First-principles data

[HSE] Cu4MnSi2S7 (P1), neutral sulfur vacancy (site 2 of 4), 28-atom cell: calculated widest gap near the Fermi level = 2.061 eV, calculated gap between filled and empty levels = 2.061 eV, net spin moment of the cell = 10 μB, largest spin moment on one atom = 4.529 μB
[LDA] Ge3AsP2 (C2/m): mean electron effective mass = 0.37 m_e
[HSE] MgCuSnS4 (Imma), neutral sulfur antisite on the copper site, 28-atom cell (remark: doubtful: the cell, or its vacuum, may be too small for this result): density of states within about 0.4 eV of the Fermi level = 0.325 states/eV per atom
[r²SCAN] Rh2Cu5 (P-1), neutral copper vacancy (next to 9 Cu and 3 Rh), 28-atom cell, Cu-rich: formation energy = 1.38 eV